First-principles data

| formula | symmetry | method | remark | result |
|---|---|---|---|---|
| Co2 Ga2 Mg1 | P4/m | r²SCAN | - | elastic constant (C11) 203 GPa; elastic constant (C12) 89.5 GPa; elastic constant (C13) 56.9 GPa; elastic constant (C33) 230 GPa; elastic constant (C44) 81.3 GPa; elastic constant (C66) 62.3 GPa |
| Ca5 Mg4 | C2/m | r²SCAN | - | shear modulus 10.6 GPa; Young's modulus 27.7 GPa; Poisson ratio 0.31; density 1.67 g/cm³; hydrostatic bulk modulus 24.5 GPa; universal anisotropy index 6.1 |
| Br1 Cs1 Cu1 F2 | Cmcm | HSE | - | sizes of the largest moments within atomic spheres (Cu) 0.72 μB |
| Au1 La1 O1 Te1 | Cmme | r²SCAN | - | calculated least direct gap 1.30 eV; calculated band gap with spin-orbit coupling 0.61 eV |
| Cu8 Ga1 | I4/mmm | r²SCAN | - | permittivity at 633 nm (ε1) -13; permittivity at 633 nm (ε2) 5.0 |
| Rb3NpO4(OH)2·3H2O | C2/c | HSE | - | calculated band gap 3.83 eV |
| Ca2 La1 Se4 Y1 | P2/m | r2SCAN+rVV10 | metallic, and in good metals electrons carry most of the heat | bulk over shear modulus 1.66; longitudinal sound speed 4.85 km/s; transverse sound speed 2.80 km/s; mean sound speed 3.11 km/s; Debye temperature 314 K; minimum lattice thermal conductivity 0.67 W/(m K) |
| F7 Mg2 Na2 | Fd-3m | r²SCAN | - | volume 12.3 Å³ per atom |
| C2 Cr1 Y2 | C2/m | r²SCAN | - | magnetic moment 0.00 μB per atom |
| Ge1 Ni14 Pt1 | Amm2 | r2SCAN with spin–orbit coupling | - | orbital moments (spins along a, Pt) 0.033 μB; orbital moments (spins along b, Pt) 0.055 μB |
| NaBi3O4At2 | Amm2 | r²SCAN | - | formation energy -1.23 eV per atom |
| B3 Cr3 Pd1 | Cmcm | r²SCAN | - | magnetic moment 0.00 μB per atom |